compound & symmetry & functional & remark & excess of the least direct gap over the band gap by DD-r2SCANH [eV] \\
\hline
monoclinic TiSi$_{2}$O$_{6}$ & C2 & DD-r2SCANH & - & 0.05 \\
PbLa2Te4 & I-42d & DD-r2SCANH with spin-orbit coupling & - & 0.01 \\
CaSn2F6 & P-1 & DD-r2SCANH with spin-orbit coupling & - & 0.05 \\
trigonal TlSb(PO$_{4}$)$_{2}$ & P-3 & DD-r2SCANH with spin-orbit coupling & - & 0.58 \\
RbLi2AsSe4 & I-42m & DD-r2SCANH with spin-orbit coupling & - & 0.00 \\
Nd2O3 & P-3m1 & DD-r2SCANH & 4f levels left out & 0.40 \\
TlInS$_{2}$-III & P6$_{3}$/mmc & DD-r2SCANH with spin-orbit coupling & - & 1.16 \\
orthorhombic BaLaGaO$_{4}$ & P2$_{1}$2$_{1}$2$_{1}$ & DD-r2SCANH with spin-orbit coupling & - & 0.01 \\
beta-Li$_{2}$BeSiO$_{4}$ & - & DD-r2SCANH & - & 0.30 \\
Ca2NbO4Cl & Pbcm & DD-r2SCANH with spin-orbit coupling & - & 0.00 \\
monoclinic Mg$_{2}$CdSe$_{3}$ & Cc & DD-r2SCANH with spin-orbit coupling & - & 0.00 \\
orthorhombic MgGa$_{2}$GeN$_{4}$ & Pmn2$_{1}$ & DD-r2SCANH with spin-orbit coupling & - & 0.00 \\
MgCd3S4 & P-43m & DD-r2SCANH with spin-orbit coupling & - & 0.00 \\
apatite-type Ba$_{2}$La$_{3}$Si$_{3}$O$_{12}$F & - & DD-r2SCANH with spin-orbit coupling & - & 0.00 \\
perovskite CaSnO$_{3}$ & - & DD-r2SCANH with spin-orbit coupling & - & 0.09 \\
triclinic Ba$_{3}$(PSe$_{4}$)(PO$_{4}$) & P-1 & DD-r2SCANH with spin-orbit coupling & - & 0.00 \\